{"compound": "GaSb (F-43m) with Hg on 3.12% of the Ga sites (5.5×10²⁰ cm⁻³)", "system": "periodic array of neutral dopants, at the undoped r2SCAN+rVV10 lattice, no spin-orbit coupling", "method": "TASK on r²SCAN geometries", "remark": "not checked against measurements", "penetration of the Fermi level into the valence band [eV]": 0.257, "CBM position above EF [eV]": 1.070}
{"compound": "γ-InSe (R3m) with 6.25 % of the Se atoms substituted by P, i.e. 1.1×10²¹ P per cm³", "system": "bulk van der Waals crystal, ordered neutral dopants on the site next to 3 In in the layer's lower half along z, lattice fixed at undoped-host r2SCAN+rVV10 values, 3m site, without spin-orbit coupling", "method": "r²SCAN on r²SCAN+rVV10 geometries", "remark": "not checked against measurements; another form is close in energy, and other methods may prefer it", "VBM position above EF in the charged, jellium-compensated undoped cell with the same hole count [eV]": 0.462}
{"compound": "AlSb (F-43m) with Ge on 3.12% of the Sb sites (5.4×10²⁰ cm⁻³)", "system": "periodic array of neutral dopants, at the undoped r2SCAN+rVV10 lattice, no spin-orbit coupling", "method": "HSE06 on r²SCAN geometries", "remark": "not checked against measurements", "Fermi level depth below the valence band maximum (undoped host, rigid-band approximation, same hole concentration) [eV]": 0.177, "N(EF) of the undoped host with rigid bands at the same hole concentration [per eV per cm³]": 4.6e+21}
{"compound": "InSb (F-43m) with Mg replacing 3.12% of the In atoms (4.5×10²⁰ cm⁻³)", "system": "periodic impurity array (q = 0), undoped r2SCAN+rVV10 latt. params., w/o SOC", "method": "r²SCAN", "remark": "not checked against measurements", "penetration of the Fermi level into the valence band [eV]": 0.193, "CBM position above EF [eV]": 0.362}
{"compound": "GaAs (F-43m) with 6.25% of the As atoms replaced by Sn (1.4×10²¹ cm⁻³)", "system": "neutral dopants in a periodic supercell, undoped r2SCAN lattice parameters, without SOC", "method": "TASK on r²SCAN geometries", "remark": "not checked against measurements", "penetration of the Fermi level into the valence band [eV]": 0.291, "CBM position above EF [eV]": 1.610}
{"compound": "cubic BN (F-43m) doped with C on 6.25% of the N sites (5.3×10²¹ cm⁻³)", "system": "neutral dopants in a periodic supercell, undoped r2SCAN lattice parameters, without SOC", "method": "r²SCAN", "remark": "not checked against measurements", "Fermi level depth below the valence band maximum (undoped host, rigid-band approximation, same hole concentration) [eV]": 0.505, "N(EF) of the undoped host with rigid bands at the same hole concentration [per eV per cm³]": 1.6e+22}
{"compound": "HfS2 (P-3m1) with N on 2.08% of the S sites (6.2×10²⁰ cm⁻³)", "system": "bulk layered crystal, periodic array of neutral dopants, at the undoped r2SCAN+rVV10 lattice, no spin-orbit coupling", "method": "LAK on r²SCAN+rVV10 geometries", "remark": "not checked against measurements", "Fermi level depth below the valence band maximum (undoped host, rigid-band approximation, same hole concentration) [eV]": 0.127, "N(EF) of the undoped host with rigid bands at the same hole concentration [per eV per cm³]": 5.1e+21}
{"compound": "InAlP2 in space group P-4m2 doped to 6.8×10²⁰ cm⁻³ with C on the P sublattice (3.12% of sites)", "system": "chemically ordered alloy, periodic neutral impurities, r2SCAN lattice of the undoped host, spin-orbit coupling neglected", "method": "LAK on r²SCAN geometries", "remark": "not checked against measurements", "VBM position above EF in the charged, jellium-compensated undoped cell with the same hole count [eV]": 0.199}